DFT results

[RPBE//r2SCAN+rVV10] Si0.5Ge0.5(100)(2×1) with two H per dimer (one on each atom), etch step (*Si)SiH3 → *SiH + SiH2(g) (SiH2 leaving; once the site has reacted with 2 H2), the Si atom with initial neighbours H 1.48 Å, H 1.49 Å, H 1.49 Å, Si 2.35 Å, cleaving both its 1.48 Å and its 2.35 Å bond, 1.22 nm² slab cell (remark: r2SCAN+rVV10 missed its lab check on desorption; may include the relief of strain in an etched pit; one random arrangement of the alloy): ΔE_r (final state: separated products) = 2.09 eV
[harmonic transition-state theory on RPBE//rev-vdW-DF2] reaction RhCp(CO)2* → RhCp(CO)* + CO* on Rh(100) (remark: an adsorbate's ring lies on the surface, and has nearly left its metal): log10(k_f/s⁻¹) at 200 °C = 11.4, log10(k_f/s⁻¹) at 300 °C = 11.7, log10(k_f/s⁻¹) at 400 °C = 11.9